Computed values

HSE06 hybrid DFT run on tetragonal Sc2SbO2 (space group I4/mmm, #139), Bi_Sb, 1 in 5 finished: density of states within about 0.4 eV of the Fermi level = 0.112 states/eV per atom
HISS run on tetragonal Ti5Zn4Al (space group P4/mmm, #123) (remark: doubtful) finished: net moment = 0.5 μB per atom
HISS run on TaMn2Si (space group Fm-3m), (110) surface, 6.2 Å film (remark: doubtful) finished: work function = 4.6 eV
r2SCAN meta-GGA run on monoclinic Cs3Na5Te8 (space group Cm, #8) (remark: doubtful: it includes the strain energy of another functional's geometry) finished: energy of mixing from NaTe and CsTe in the Pbam structure = 38.69 meV/atom
DFT (PBEsol) run on cubic Rb2CdNiF6 (space group Fm-3m, #225), Cu_Ni, 1 in 4 (remark: not the ground state; doubtful) finished: net spin moment of the cell = 5 μB, largest spin moment on one atom = 1.637 μB
DFT (PBEsol) run on V3Cr (space group P4/mmm), Fe substituting for Cr, 1 in 8 finished: substitution energy = -0.7 eV
DFT (PBEsol) run on CuGaSn2O6 (space group R3), Pb substituting for Ga, 1 in 4 finished: density of states within about 0.4 eV of the Fermi level = 0.605 states/eV per atom
DFT (PBEsol) run on hexagonal Hf5In (space group P-62m, #189), Ti_Hf (next to 10 Hf and 2 In), 1 in 30 finished: substitution energy = 0.1 eV
r2SCAN meta-GGA run on VPtB (space group Cmcm), (001) surface, 10.2 Å film finished: mean distance to the nearest neighbour = 2.065 Å, distance between the film's outermost nuclei = 8.835 Å, shortest distance between two atoms = 1.736 Å
HSE06 hybrid DFT run on tetragonal Ti2Fe2Rh2GaAl (space group P-4m2, #115), Sc_Ti (site 2 of 2), 1 in 8 finished: theoretical widest gap near the Fermi level = 0.963 eV, theoretical gap between filled and empty levels = 0.000 eV
r2SCAN meta-GGA run on orthorhombic BaCa2ZnSe4 (space group Cmcm, #63), V_Zn^×, 32-atom cell, from the pure elements finished: defect formation energy = 3.5 eV
DFT (PBEsol) run on tetragonal CsRb2TcO4 (space group I-42m, #121) (remark: doubtful) finished: hole mass (harmonic mean over directions) = 3.935 m_e